DFT results

formula & symmetry & case & method & remark & formation energy E$_f$ [eV] \\
\hline
TiSn4Se10 & - & neutral Se vacancy (site 5 of 5) in a sheet, 30-atom cell, from the pure elements & PET-OMat-S (machine-learned potential) & - & 1.0 \\
triclinic NScZr$_4$ & P$\bar{1}$, No. 2 & neutral Va$_{\mathrm{Zr}}$ defect (14-fold site), relative to the pure elements, supercell of 36 atoms & PET-OMAD-S (machine-learned potential) & - & 3.3 \\
tetragonal AgCu$_2$Mg & I$\bar{4}$m2, No. 119 & neutral Va$_{\mathrm{Ag}}$ defect, relative to the pure elements, supercell of 32 atoms & PET-OMat-S (machine-learned potential) & - & 0.9 \\
monoclinic SSeW & Pm, No. 6 & neutral Va$_{\mathrm{S}}$ defect (site 1 of 4), relative to the pure elements, supercell of 24 atoms & rSCAN & doubtful: it includes the strain energy of another functional's geometry & 3.6 \\
tetragonal Ba$_2$Bi$_4$CaPd$_3$ & P$\bar{4}$m2, No. 115 & neutral Va$_{\mathrm{Pd}}$ defect (5-fold site), relative to the pure elements, supercell of 30 atoms & OFR2 & doubtful: it includes the strain energy of another functional's geometry & 1.0 \\
monoclinic C$_6$HfNb$_2$Ti$_3$ & C2/m, No. 12 & neutral Ti$_{\mathrm{Nb}}$ defect, relative to the pure elements, supercell of 36 atoms & r2SCAN+SOC & doubtful: it includes the strain energy of another functional's geometry & -0.6 \\
hexagonal AsCaCu & P$\bar{6}$m2, No. 187 & neutral Va$_{\mathrm{As}}$ defect, relative to the pure elements, supercell of 24 atoms & r²SCAN & - & 3.8 \\
monoclinic PtS$_3$SeTi & Cm, No. 8 & neutral Va$_{\mathrm{S}}$ defect (site 2 of 3), relative to the pure elements, supercell of 36 atoms & rVV10 & - & 1.7 \\